Calculations on the band of the antisymmetric deformation of CH3 bonded to C (mixed with the antisymmetric deformation of CH3 bonded to O; 2 modes per cell) at the reacting site after the step O-H* + Si(nPr)(OMe)3 → O-Si(nPr)(OMe)2* + MeOH on hydroxylated α-cristobalite SiO2(101) (single silanols, 4.9 OH/nm²) (lateral cell size 1.6 nm²) with DFT (PBEsol) (remark: such values missed their lab check in r2SCAN+rVV10; the product may have lower forms) yield an intensity-weighted centroid of the harmonic frequencies of 1414 cm^-1.

Calculations on the band of the scissor of SiH2 bonded to Si (mixed with the scissor of SiH2 bonded to Ge and Si; one mode per cell) at the reacting site after the step Si2H6(g) → Si2H5* + H* (at the two atoms of one dimer (bare Si and bare Ge)) on clean Si(001)-2×1 (2.4 nm² cell) with rev-vdW-DF2 (remark: the product may have lower forms) yield a harmonic frequency ω of 865 cm^-1.